Computed values

compound & space group & method & density of electronic states g(E) within roughly 0.2 eV on either side of the Fermi level [states/eV per atom] & mean Fermi velocity ⟨vF⟩ [10⁵ m/s] \\
\hline
NbSn2 intermetallic & I4/mmm & SOGGA & 0.389 & 5.813 \\